We ran PBEsol on ellisite (Tl<sub>3</sub>AsS<sub>3</sub>) and found that its theoretical energy gap is 0.72 eV. When a (10-10) slab of MgYNi<sub>2</sub>Si<sub>2</sub> in P-3m1, No. 164 (7.0-Å-thick slab) is calculated with HSE06, the theoretical energy gap is 0.00 eV. When Ag<sub>4</sub>CdHgBr<sub>8</sub> in Amm2, No. 38 is calculated with HSE06, the theoretical energy gap is 2.73 eV. We ran r2SCAN on a (101) slab of Sr<sub>2</sub>BiF<sub>2</sub> in I4/mmm, No. 139 (11.6-Å-thick slab) and found that its theoretical energy gap is 0.00 eV. When a slab cut parallel to the (11-20) plane of K<sub>2</sub>CuCoH<sub>6</sub> (approximately 11 Å thick, indexed in the ordered unit cell, with Cl on the outermost H sites) is calculated with HSE06, the theoretical energy gap is 1.86 eV. When Cr3Rh5 in Amm2 is calculated with r2SCAN (remark: doubtful), the theoretical energy gap is 0.00 eV. When the (100) surface of Ni4Au2Sn7 in C2/m (19.7 Å film) is calculated with vdW-DF3-opt1, the theoretical energy gap is 0.00 eV. We ran HSE06 on V<sub>6</sub>Co<sub>5</sub>Ir in Immm, No. 71 and found that its theoretical energy gap is 0.00 eV. When Ga<sub>3</sub>SiCN<sub>3</sub> in Pm, No. 6 is calculated with GLLB-SC, the theoretical energy gap is 3.94 eV. When a (100) slab of V<sub>3</sub>C in Pmmn, No. 59 (4.1-Å-thick slab) is calculated with r2SCAN+D3(BJ), the theoretical energy gap is 0.00 eV. We ran HSE06 on TaSn<sub>2</sub> in P6<sub>2</sub>22, No. 180 and found that its theoretical energy gap is 0.00 eV. We ran LAK on a (100) slab of GaAlSb<sub>2</sub> in Pmn2<sub>1</sub>, No. 31 (17.3-Å-thick slab) and found that its theoretical energy gap is 1.08 eV.